1. ordered Hf₀.₅Zr₀.₅O₂ in Pc, no. 7, Hᵢ-F_O, polar orthorhombic phase, Hf and Zr in alternate (001) planes, charge -1, spin 1/2, on the O site with 1 Hf and 2 Zr at a mean 2.11 Å, about C1 symmetry, nucleus: O with 2 Hf at 2.04 to 2.08 Å, 1 Zr at 2.17 Å and 1 H at 2.32 Å, 3.38 Å from the atom with the most spin: HSE06 hybrid DFT (remark: this charge is never the stable one) smallest-magnitude principal value of the ¹⁷O hyperfine tensor -7.48 MHz, ¹⁷O principal hyperfine coupling constant (middle by magnitude) -7.86 MHz, principal component of A(¹⁷O) with the largest absolute value -22.3 MHz, core-polarization contribution to the ¹⁷O isotropic hyperfine coupling constant 3.21 MHz
2. hafnon (HfSiO₄), Hᵢ-N_O, charge +1, spin 1/2, about C1 symmetry, nucleus: O with 1 Si at 1.63 Å and 2 Hf at 2.14 to 2.30 Å, 2.5 Å from the atom with the most spin: HSE06 hybrid DFT (remark: this charge is never the stable one) smallest-magnitude principal value of the ¹⁷O hyperfine tensor -6.09 MHz, ¹⁷O principal hyperfine coupling constant (middle by magnitude) -6.61 MHz, principal component of A(¹⁷O) with the largest absolute value -51.5 MHz, core-polarization contribution to the ¹⁷O isotropic hyperfine coupling constant 12.4 MHz
3. baddeleyite (ZrO₂), point defect Oᵢ, charge +1, spin 1/2, about C1 symmetry, nucleus: O with 1 O at 1.36 Å and 3 Zr at 2.20 to 2.38 Å, 1.36 Å from the atom with the most spin: HSE06 hybrid DFT (remark: this charge is never the stable one) smallest-magnitude principal value of the ¹⁷O hyperfine tensor 11.4 MHz, ¹⁷O principal hyperfine coupling constant (middle by magnitude) 17.2 MHz, principal component of A(¹⁷O) with the largest absolute value -89.6 MHz, core-polarization contribution to the ¹⁷O isotropic hyperfine coupling constant 26.1 MHz
4. cubic In₂O₃, Oᵢ-Si_In, charge +2, spin 1/2, on the In site with 6 O at a mean 2.19 Å, about C1 symmetry, nucleus: O with 1 O at 1.32 Å and 1 Si at 1.87 Å, part of the defect and with the most spin: HSE06 hybrid DFT smallest-magnitude principal value of the ¹⁷O hyperfine tensor 44.0 MHz, ¹⁷O principal hyperfine coupling constant (middle by magnitude) 47.1 MHz, principal component of A(¹⁷O) with the largest absolute value -238 MHz, core-polarization contribution to the ¹⁷O isotropic hyperfine coupling constant 79.0 MHz
5. 4H-SiC in P6₃mc, no. 186, Oᵢ-As_Si, 4H polytype, charge 0, spin 1/2, on the quasi-cubic site of Si, about C1 symmetry, nucleus: O with 1 C at 1.38 Å and 2 Si at 1.63 to 2.06 Å, part of the defect, 1.63 Å from the atom with the most spin: HSE06 hybrid DFT (remark: this charge is never the stable one; probably depends on the cell's size) smallest-magnitude principal value of the ¹⁷O hyperfine tensor -40.6 MHz, ¹⁷O principal hyperfine coupling constant (middle by magnitude) -40.8 MHz, principal component of A(¹⁷O) with the largest absolute value -42.0 MHz, core-polarization contribution to the ¹⁷O isotropic hyperfine coupling constant -0.89 MHz
6. alpha-quartz GeO₂ in P3₁21, no. 152, V_O-V_O, charge +1, spin 1/2, about C1 symmetry, nucleus: O with 2 Ge at 1.73 to 1.78 Å, 1.78 Å from the atom with the most spin, the higher in isotropic coupling's size of 2 such: HSE06 hybrid DFT (remark: this charge is never the stable one) smallest-magnitude principal value of the ¹⁷O hyperfine tensor -61.6 MHz, ¹⁷O principal hyperfine coupling constant (middle by magnitude) -63.8 MHz, principal component of A(¹⁷O) with the largest absolute value -87.6 MHz, core-polarization contribution to the ¹⁷O isotropic hyperfine coupling constant 4.04 MHz
7. HfO₂ in Pca2₁, no. 29, point defect Hᵢ, charge 0, spin 1/2, about C1 symmetry, nucleus: O with 4 Hf at 2.11 to 2.25 Å, 2.58 Å from the atom with the most spin: HSE06 hybrid DFT (remark: this charge is never the stable one; the electron may be partly the host's own) smallest-magnitude principal value of the ¹⁷O hyperfine tensor -7.51 MHz, ¹⁷O principal hyperfine coupling constant (middle by magnitude) -7.64 MHz, principal component of A(¹⁷O) with the largest absolute value -18.3 MHz, core-polarization contribution to the ¹⁷O isotropic hyperfine coupling constant 2.08 MHz
8. InGaZnO₄ in P2/m, no. 10, point defect Ag_Ga, Ga and Zn ordered in rows, charge -1, spin 1/2, about Cs symmetry, nucleus: O with 2 Zn at 1.91 Å, 1 Ga at 1.96 Å and 1 Ag at 2.23 Å, 2.23 Å from the atom with the most spin: HSE06 hybrid DFT smallest-magnitude principal value of the ¹⁷O hyperfine tensor -12.0 MHz, ¹⁷O principal hyperfine coupling constant (middle by magnitude) -12.1 MHz, principal component of A(¹⁷O) with the largest absolute value -46.6 MHz, core-polarization contribution to the ¹⁷O isotropic hyperfine coupling constant 9.27 MHz
9. alpha-quartz SiO₂ in P3₂21, no. 154, P_Si-B_Si, charge -1, spin 1/2, about C1 symmetry, nucleus: O with 1 P at 1.61 Å and 1 Si at 1.62 Å, 1.61 Å from the atom with the most spin, the lower in isotropic coupling's size of 2 such: HSE06 hybrid DFT (remark: this charge is never the stable one) smallest-magnitude principal value of the ¹⁷O hyperfine tensor -16.4 MHz, ¹⁷O principal hyperfine coupling constant (middle by magnitude) -16.8 MHz, principal component of A(¹⁷O) with the largest absolute value -26.6 MHz, core-polarization contribution to the ¹⁷O isotropic hyperfine coupling constant 1.95 MHz
10. ZnO, V_Zn-N_O, charge +1, spin 1, about C1 symmetry, nucleus: O with 1 N at 1.24 Å, part of the defect, 1.24 Å from the atom with the most spin: HSE06 hybrid DFT smallest-magnitude principal value of the ¹⁷O hyperfine tensor 42.6 MHz, ¹⁷O principal hyperfine coupling constant (middle by magnitude) -74.7 MHz, principal component of A(¹⁷O) with the largest absolute value -78.5 MHz, core-polarization contribution to the ¹⁷O isotropic hyperfine coupling constant 65.3 MHz
11. β-Ga₂O₃, point defect Ni_Ga, charge -1, spin 1, on the Ga site with 6 O at a mean 2.00 Å, about Cs symmetry, nucleus: O with 2 Ga at 1.80 Å and 1 Ni at 2.01 Å, 2.01 Å from the atom with the most spin: HSE06 hybrid DFT smallest-magnitude principal value of the ¹⁷O hyperfine tensor -25.3 MHz, ¹⁷O principal hyperfine coupling constant (middle by magnitude) -25.4 MHz, principal component of A(¹⁷O) with the largest absolute value -35.4 MHz, core-polarization contribution to the ¹⁷O isotropic hyperfine coupling constant 1.44 MHz
12. α-Al₂O₃ in R3̄c, no. 167, point defect P_Al, charge +1, spin 1/2, about C3 symmetry, nucleus: O with 4 Al at 1.85 to 1.97 Å, 4.88 Å from the atom with the most spin, mean of 3 alike: HSE06 hybrid DFT (remark: this charge is never the stable one) smallest-magnitude principal value of the ¹⁷O hyperfine tensor -3.06 MHz, ¹⁷O principal hyperfine coupling constant (middle by magnitude) -3.07 MHz, principal component of A(¹⁷O) with the largest absolute value -5.78 MHz, core-polarization contribution to the ¹⁷O isotropic hyperfine coupling constant 0.60 MHz